Computed values

crystal, symmetry, case, functional, result
Ga2As2Se3Te3, P2/m, -1% uniaxial strain along [010], HSE06, electronic density of states near the Fermi level (within about 0.2 eV) 0.312 states/eV per atom
tetragonal Al4Ge2PdSc2, "I4/mmm, tetragonal", -, MS-B86bl, electronic density of states near the Fermi level (within about 0.2 eV) 0.357 states/eV per atom
Sc4SnSe3, Cmmm, -, HSE06, electronic density of states near the Fermi level (within about 0.2 eV) 0.307 states/eV per atom; G_Hill 49.12 GPa; modulus of elasticity (Hill average) 122.4 GPa; Voigt-Reuss-Hill Poisson ratio ν_VRH 0.246; aggregate compressional wave velocity VP 5.309 km s⁻¹; transverse sound velocity vt of the polycrystalline aggregate 3.082 km s⁻¹
cubic Au6GeSr2, "Fm-3m, cubic", on the lattice of Sr2Au6Sn, WC, electronic density of states near the Fermi level (within about 0.2 eV) 0.331 states/eV per atom
Au3Cu, Pmmn, -, r²SCAN, electronic density of states near the Fermi level (within about 0.2 eV) 0.294 states/eV per atom; G_Hill 20.40 GPa; modulus of elasticity (Hill average) 58.59 GPa; Voigt-Reuss-Hill Poisson ratio ν_VRH 0.436; aggregate compressional wave velocity VP 3.271 km s⁻¹; transverse sound velocity vt of the polycrystalline aggregate 1.102 km s⁻¹
tetragonal BePb2SSe2, "I4mm, tetragonal", -, PBEsol, electronic density of states near the Fermi level (within about 0.2 eV) 0.113 states/eV per atom
tetragonal Co2FeNi, "P4/mmm, tetragonal", -, PBEsol+SOC, electronic density of states near the Fermi level (within about 0.2 eV) 0.942 states/eV per atom; largest local spin magnetic moment μ_spin 2.600 μ_B; largest absolute orbital contribution to an atom's magnetic moment 0.073 μ_B
hexagonal Hf2InO, "P63/mmc, hexagonal", -, r²SCAN, electronic density of states near the Fermi level (within about 0.2 eV) 0.573 states/eV per atom